Computed values

Formula, Symmetry, Method, Difference between the direct and fundamental band gaps (HSE06+SOC) [eV], HSE06 energy gap without minus with spin-orbit interaction [eV]
eulytine-type Bi4Ge3O12, -, HSE06 with spin-orbit coupling, 0.05, 0.47
Li2Se2, "P-1, No. 2", HSE06 with spin-orbit coupling, 0.18, 0.02
Li2TeCl6, P-31m, HSE06 with spin-orbit coupling, 0.00, 0.32
BeGeSb2, "I-42d, No. 122", HSE06 with spin-orbit coupling, 0.40, 0.21
Ag2Ga2S3Se, "C2, No. 5", HSE06 with spin-orbit coupling, 0.00, 0.01
As4MgSn2Zn, "I-4, No. 82", HSE06 with spin-orbit coupling, 0.00, 0.10
CaGe4O9, C2, HSE06 with spin-orbit coupling, 0.00, 0.00
B3O6Sb, "C2, No. 5", HSE06 with spin-orbit coupling, 0.53, 0.03
Zn4TeSe3, I-42m, HSE06 with spin-orbit coupling, 0.00, 0.20
Al2Ca3P4, "C2/c, No. 15", HSE06 with spin-orbit coupling, 0.00, 0.00
SSiTe, "P21/c, No. 14", HSE06 with spin-orbit coupling, 0.07, 0.03
ordered BeTe0.75Se0.25, "P-4m2, No. 115", HSE06 with spin-orbit coupling, 0.00, 0.30
CaPb3Te4, "Cmmm, No. 65", HSE06 with spin-orbit coupling, 0.02, 1.03
KO2Sb, "C2/c, No. 15", HSE06 with spin-orbit coupling, 0.00, 0.00
Cu2S5Sr2Zr, "C2/m, No. 12", HSE06 with spin-orbit coupling, 0.23, 0.00
BaO7P2Zn, "P-1, No. 2", HSE06 with spin-orbit coupling, 0.00, 0.00
CaAl2O4, P21, HSE06 with spin-orbit coupling, 0.10, 0.00
TlScZrSe5, Cmcm, HSE06 with spin-orbit coupling, 0.01, 0.08
GaNi2SbZr2, "I-42d, No. 122", HSE06 with spin-orbit coupling, 0.00, 0.00
BeSe4Zn3, "I-42m, No. 121", HSE06 with spin-orbit coupling, 0.00, 0.14
InS6Sc3, "R3, No. 146", HSE06 with spin-orbit coupling, 0.46, 0.02
PtS2, P-3m1, HSE06 with spin-orbit coupling, 0.77, -0.07
As2Ba2Ge, "P21/c, No. 14", HSE06 with spin-orbit coupling, 0.26, 0.01
CdSiP2, I-42d, HSE06 with spin-orbit coupling, 0.00, 0.00
NaSn3P3, Pmc21, HSE06 with spin-orbit coupling, 0.25, 0.00
CaPbSe2, "P4/mmm, No. 123", HSE06 with spin-orbit coupling, 0.00, 0.79
YBiTe3, R3m, HSE06 with spin-orbit coupling, 0.00, 1.28
CdCu2GeS2Te2, "Pmn21, No. 31", HSE06 with spin-orbit coupling, 0.00, 0.10
AgGaS2, "P3m1, No. 156", HSE06 with spin-orbit coupling, 0.31, 0.01
Bi2O2(TeO3), Aem2, HSE06 with spin-orbit coupling, 0.00, 0.08
BCsS3Tl2, "P21/m, No. 11", HSE06 with spin-orbit coupling, 0.02, 0.22